First-principles data

MnFeSc$_2$O$_6$ (space group P31m, No. 157) by r²SCAN -> compression modulus 190 GPa
Cs$_2$AgVSe$_4$ (space group Fddd, No. 70) by HSE -> atomic volume 49.7 Å³ per atom